First-principles data

compound, symmetry, theory, highest LO frequency of the IR-active modes [1/cm]
Co(CH₄N₂S)₂(SCN)₂, P1̄, r²SCAN+rVV10 and HSE06, 3553
Cu₂GeO₃, Cc, r2SCAN, 789
Sc₄O₄S₃, Amm2, r2SCAN, 624
SrTb₂S₄, Pnma, r2SCAN, 351